Simulation summary

crystal  symmetry  system  functional  remark  result
Mo4SeTe7  P3m1  I substituting for Te (site 3 of 7), 1 in 21  r²SCAN  doubtful: the moment doesn't fit the electron count, so bands are partly filled on this k-mesh  total spin moment per cell 0.590 μ_B; maximum local spin moment 0.159 μ_B
ScGa2AlO6  R3  Zn substituting for Ga (site 2 of 2), 1 in 8  optB88-vdW  -  total spin moment per cell 1 μ_B; maximum local spin moment 0.121 μ_B
trigonal RuTiZrSr$_{3}$O$_{9}$  No. 156  La$_{\mathrm{Sr}}$ (site 2 of 3), 11.1% La doping  HSEsol  -  total spin moment per cell 5 μ_B; maximum local spin moment 1.013 μ_B
monoclinic GeSiO$_{4}$  No. 13  neutral Vac$_{\mathrm{Ge}}$, calculated in a cell of 24 atoms  PBE  -  total spin moment per cell 4 μ_B; maximum local spin moment 0.487 μ_B
Cd2PI  P3m1  neutral P vacancy, 36-atom cell  LDA  doubtful  total spin moment per cell 0.000 μ_B; maximum local spin moment 0.000 μ_B
B1 NaBr  -  Te$_{\mathrm{Br}}$, 1/16 substitution  PBEsol  -  total spin moment per cell 1 μ_B; maximum local spin moment 0.396 μ_B
cubic AlCo$_{4}$Ti  No. 216  Pb$_{\mathrm{Al}}$, 1/4 substitution  r²SCAN  doubtful  total spin moment per cell 19.79 μ_B
monoclinic In$_{2}$SeS$_{2}$  No. 9  Cl$_{\mathrm{Se}}$, 25% Cl doping  LDA  doubtful: the moment doesn't fit the electron count, so bands are partly filled on this k-mesh  total spin moment per cell 0.778 μ_B; maximum local spin moment 0.215 μ_B
TiSnGe2O8  Cmmm  neutral Ge vacancy, 24-atom cell  PBEsol  doubtful: the moment doesn't fit the electron count, so bands are partly filled on this k-mesh  total spin moment per cell 2.547 μ_B; maximum local spin moment 0.511 μ_B
tetragonal HfZrBa$_{2}$O$_{6}$  No. 123  neutral Vac$_{\mathrm{Ba}}$, calculated in a cell of 30 atoms  PBEsol  doubtful  total spin moment per cell 0.442 μ_B; maximum local spin moment 0.043 μ_B
B3 TiC  -  As$_{\mathrm{C}}$, 1/16 substitution  PBE  doubtful: the moment doesn't fit the electron count, so bands are partly filled on this k-mesh  total spin moment per cell 0.507 μ_B; maximum local spin moment 0.031 μ_B
cinnabar (HgS)  No. 154  Sb$_{\mathrm{S}}$, 1/12 substitution  PBEsol  doubtful  total spin moment per cell 0.107 μ_B; maximum local spin moment 0.022 μ_B
tetragonal TiBaO$_{3}$  -  neutral Vac$_{\mathrm{Ba}}$, calculated in a cell of 30 atoms  rSCAN  doubtful  total spin moment per cell 2 μ_B
willemite-II Si3N4  I-43d  Ga substituting for Si, 1 in 12  PBE  -  total spin moment per cell 0.982 μ_B; maximum local spin moment 0.037 μ_B
Co2GeSi  P21  neutral Co-on-Si antisite (next to 7 Co, 5 Ge and 1 Si), 32-atom cell  PBEsol  doubtful: the moment doesn't fit the electron count, so bands are partly filled on this k-mesh  total spin moment per cell 4.524 μ_B; maximum local spin moment 1.741 μ_B
cubic SnZrBa$_{2}$O$_{6}$  No. 225  neutral Vac$_{\mathrm{Zr}}$, calculated in a cell of 40 atoms  PBE  doubtful: the moment doesn't fit the electron count, so bands are partly filled on this k-mesh  total spin moment per cell 3.392 μ_B; maximum local spin moment 0.222 μ_B